Simulation summary

When an In atom (bonded to 5 O; 3.86 Å from the defect) at an O vacancy (charge 0; the missing O was bonded to 4 In; nearest metals In at 1.5 Å, In at 2.2 Å, In at 2.2 Å, In at 2.5 Å and In at 3.7 Å) in amorphous In-Ga-O with In:Ga = 3:1 is calculated with LAK on r2SCAN geometries (remark: such values missed their lab check, which had only other elements; a learned potential made the glass), the ¹¹⁵In NQCC (C_Q) is 201 MHz.

When ZrCl4 on clean amorphous Al2O3 (coverage 0.90 per nm², reacted: split into ZrCl3 (on Al and O) and Cl (on Al), 1 Zr-Cl bond opened) is calculated with ωB97M-V//r2SCAN+rVV10 (remark: not checked against measurements; one small patch, and a learned potential made the glass; other products may be lower), the reactive chemisorption energy, gas-phase reference (negative = exothermic) is -3.30 eV.

We ran rev-vdW-DF2 on RuSi(110) (CsCl type) with mixed Ru/Si termination and subsurface interstitial F (weakest-bound F at 9.6 atoms/nm² (7/cell), most stable subsurface site at depth ≤ 2.15 Å, others still adsorbed) (remark: a host atom moved far off its site; metastable, as a structure with a displaced host atom lies over 1 eV lower) and found that its maximum displacement of a substrate atom due to all F atoms in the supercell is 1.18 Å and its host deformation energy E_def (per cell, all F atoms combined) is 6.84 eV.

When a pair made of a substitutional Te atom and a substitutional Bi atom in c-Si (total magnetic moment 1 μB for q = +2 and 0 μB for q = +1) is calculated with DD-r2SCAN (remark: one charge is never the lowest (negative U); it has rearranged away from the named sites; the pair isn't bound at some charges; such values missed their lab check), the vertical emission energy for radiative electron capture at charge state +2 is 0.62 eV and the vertical photoionization energy for hole emission from charge state +2 is 0.53 eV.

When Nb7B4C4 (Immm, no. 71) (relaxed using the r2SCAN functional, a the shortest axis and c the longest) is calculated with HSE06 + Boltzmann transport with a constant mean free path (remark: the same calculation in r2SCAN missed its lab check; so anisotropic that a polycrystal's value can lie far from the mean), the single-band carrier concentration at 295 K from the absolute value of the mean RH is 1.16 ×10²² cm⁻³ and the Hall mobility per nm of mean free path at 295 K is 2.67 cm² V⁻¹ s⁻¹.

We ran r2SCAN ΔSCF on a hydroxyl's O at interstitial H (charge -1; with two electrons trapped on metals) in a-InGaZnO (In:Ga:Zn = 3:1:1) (remark: a learned potential made the glass; without the cell's charged background, about 0.2 eV higher per unit of positive charge; most sites may ionize in a larger cell; some sites aren't minima in HSE06; most sites include a lasting rearrangement of the glass; most sites are probably less stable than at charge +1) and found that its ΔEB(O 1s) relative to the O average in the defect-free film (mean of 33 sites) is 1.11 eV, its O 1s core-level shift (CLS) from the mean O 1s BE of the defect-free film, minimum across 33 sites is 0.21 eV, its O 1s binding energy minus its mean over O atoms in the defect-free film, highest of 33 sites is 2.25 eV, its site-averaged O 1s CLS in 2-fold indium coordination (9 sites, site BE minus mean O BE in the defect-free film) is 0.88 eV, its ΔEB(O 1s) averaged over the 10 sites with a first coordination shell of 2 In and 1 Zn, measured from the mean O value in the film without defects is 0.93 eV and its ΔEB(O 1s) averaged over the 4 sites with a first coordination shell of 1 In and 2 Zn, measured from the mean O value in the film without defects is 1.32 eV.

We ran LC-ωPBE-D3(BJ)/SMD//B3LYP-D4 on Si-Si bond oxidation by H2O2 in water (silicon cluster model SiH2(SiH3)-SiH3) (extra explicit H2O: 2, etchant: 1 mol/L, reaction type: multistep oxidation) (remark: this method missed its lab check; the change with temperature is unreliable) and found that its log10 of the pseudo-first-order Eyring rate constant per bond in s⁻¹ at 80 °C and 1 mol/L etchant is -7.8.

We ran HSE06 hybrid DFT on a pair made of a vacant O site and Al on the Hf site in HfO2 (Pca2_1, no. 29) (charge 0, spin 1/2, on the O site with 4 Hf at a mean 2.18 Å, about C1 symmetry, nucleus: O with 3 Hf at 2.04 to 2.15 Å, 5.09 Å from the atom with the most spin) (remark: the electron may be partly the host's own) and found that its ¹⁷O principal hyperfine coupling constant (smallest in magnitude) is -8.10 MHz, its principal component of A(¹⁷O) with the second-largest magnitude is -8.14 MHz, its largest-magnitude principal value of the ¹⁷O hyperfine tensor is -13.3 MHz and its core-polarization contribution to the ¹⁷O isotropic hyperfine coupling constant is 1.15 MHz.

We ran PBEsol ΔSCF on r2SCAN geometries on an O atom (bonded to 2 Si at 1.63 Å and 1 La at 2.71 Å; bonded to the added La; 4.5 Å into the amorphous SiO2 from the electrode's outer plane) at La on Si's site (3.0 Å into the amorphous SiO2 from the electrode's outer plane) in a stack of amorphous SiO2 between W(110) electrodes with 1.8 more O per nm² (remark: atoms' shifts narrowly missed their lab check; one small model of the interface; the stack has a lower, rebuilt form; includes a wider rearrangement of the stack; atoms move off their sites; the shift's zero is unsure by a few tenths of an eV) and found that its O 1s binding energy shift with respect to the average in defect-free amorphous SiO2 at 3–5.5 Å from the metal is 0.85 eV, its O 1s binding-energy shift excluding final-state screening, referenced to the average 3 to 5.5 Å from the metal in amorphous SiO2 without the defect is 0.85 eV and its O 1s ΔBE, final-state part (ref. mean line 3–5.5 Å from the metal in defect-free a-SiO2) is 0.00 eV.

We ran r2SCAN+rVV10 on Hf0.5Zr0.5O2:Sn (Pca2₁, Sn on 6.25% of cation sites) (uniform switching with polar-spacer interchange, (001) film, ε_biax = 0%, one quasirandom Hf15Zr15Sn2O64 cell) (remark: this method missed its lab check; real films switch at far lower fields) and found that its intrinsic coercive field from the maximum slope of the switching path, forward is 13.5 MV/cm and its intrinsic coercive field for backward switching, from the steepest slope of the energy path is 13.3 MV/cm.

When the sublimation Ti2(C5Me5)2F6(s) → Ti2(C5Me5)2F6(g) (crystal of discrete molecules packed in P21/c, 6 f.u. in the primitive cell) is calculated with PBE0-D4//rev-vdW-DF2 (remark: the same calculation in rev-vdW-DF2 missed its lab check on differences between like compounds), the sublimation energy excluding zero-point and thermal contributions is 123.7 kJ mol⁻¹, the molar enthalpy of sublimation at T = 298 K, taken as the electronic sublimation energy minus 2RT is 118.7 kJ mol⁻¹ and the D4 dispersion contribution to the static sublimation energy is 121.8 kJ mol⁻¹.

We ran r2SCAN+rVV10//rev-vdW-DF2 on the reaction NiCp(NO)* → Ni(NO)* + (Cp)* on Al/Ni-terminated NiAl(110) precovered with 10.7 H per nm² (0.94 nm² surface supercell) (remark: the same calculation in rev-vdW-DF2 missed its lab check on clean surfaces' barriers; the barrier may be too high, as the path starts above the reactants' lowest state; the saddle has no imaginary mode on a rigid slab; the layer rearranges into a higher form than its reference, and a lower one may exist) and found that its transition-state level on the energy profile, with the gas-phase reactant as zero is 1.50 eV.